Within HSE06 hybrid DFT, W substituting for Ga, with H added, near the a-SiO2/a-InGaZnO4 interface (within non-crystalline InGaZnO4, 6.1 Å from interface no. 1) (remark: one site in one model; the passivant doesn't stay bonded at the defect; this method missed its lab check) is found to have an isotropic part of the 183W hyperfine tensor at the atom with the largest spin, charge state +3 of -54.1 MHz. an amorphous Al2O3/bixbyite In2O3(001) heterostructure containing a near-interface W_In center with extra H (site in bixbyite In2O3, depth 0.9 Å, origin at interface 1) was studied in HSE06 hybrid DFT (remark: one site in one model; this method missed its lab check), where its isotropic part of the 183W hyperfine tensor at the atom with the largest spin, charge state 0 equals -137.9 MHz.